Computed values

compound; case; functional; remark; gallium-71 quadrupolar coupling C_Q [MHz]; electric field gradient asymmetry parameter
a-InGaZnO4 (cooling rate 3 K/ps); "Ga atom (bonded to 4 O; 3.78 Å from the defect) at an O vacancy holding one H (charge +1; as H on metal; the missing O was bonded to 3 In and 1 Zn; nearest metals Zn at 2.0 Å, In at 2.0 Å, In at 2.7 Å, In at 3.1 Å and Ga at 3.3 Å)"; r2SCAN meta-GGA; "such values missed their lab check; a learned potential made the glass"; -12.8; 0.74